Simulation summary

A neutral Nb vacancy in NbWIr2 (Pmmm) (32-atom cell, from the pure elements) was studied in r²SCAN, where its ΔEf equals 3.62 eV.
The point defect Al_{C}[0] (next to 6 Nb) in trigonal TiNb5Al2C4 (P-3m1) (48-atom cell, μi = μi(pure element)) was studied in SG4 (remark: doubtful: it includes the strain energy of another functional's geometry), where its ΔEf equals 5.38 eV.
A neutral Al-on-Co antisite (site 3 of 3) in FeCo5Al6 (Cmmm) (36-atom cell, from the pure elements) was studied in r2SCAN+rVV10, where its ΔEf equals 1.65 eV.
Within GGA-PBEsol, the point defect Co_{Fe}[0] in tetragonal Fe2Co (I4/mmm) (Co-rich case, periodic cell with 27 atoms) is found to have a ΔEf of 0.10 eV.
The point defect V_{Mo}[0] (site 3 of 4) in trigonal Mo4S7Te (P3m1) (36-atom cell, μi = μi(pure element)) was studied in r²SCAN (remark: doubtful: it includes the strain energy of another functional's geometry), where its ΔEf equals 6.35 eV.
The point defect V_{Nb}[0] (next to 12 Mn, 3 Nb and 1 Si) in trigonal Nb3Mn8Si (P3m1) (36-atom cell, μi = μi(pure element)) was studied in optPBE-vdW (remark: doubtful: it includes the strain energy of another functional's geometry), where its ΔEf equals 4.11 eV.
Within GGA-PBEsol, a neutral H interstitial in La10Ge3As3 (P31m) (48-atom cell, from the pure elements) is found to have a ΔEf of -1.12 eV.
The point defect V_{Ga}[0] (next to 5 Ga) in tetragonal BaIrGa6 (P4/mmm) (32-atom cell, μi = μi(pure element)) was studied in PET-MAD-S 1.6 (machine-learned potential), where its ΔEf equals 0.95 eV.
Within GGA-PBEsol, the point defect Sn_{Cr}[0] in hexagonal CrSnO2 (P63/mmc) (32-atom cell, μi = μi(pure element)) is found to have a ΔEf of 1.67 eV.
Within GGA-PBEsol, the point defect Mg_{Zn}[0] (site 3 of 3) in orthorhombic MgPd6Zn5 (Cmmm) (36-atom cell, μi = μi(pure element)) is found to have a ΔEf of -0.27 eV.
Within MACE-MPA-0 (machine-learned potential), the point defect V_{Sr}[0] in trigonal Na2SrO2 (P-3m1) (45-atom cell, μi = μi(pure element)) is found to have a ΔEf of 5.76 eV.
A neutral Se interstitial in CuGeAsSe (R3m) (28-atom cell, from the pure elements) was studied in DFT-LDA (remark: doubtful: it includes the strain energy of another functional's geometry), where its ΔEf equals 1.51 eV.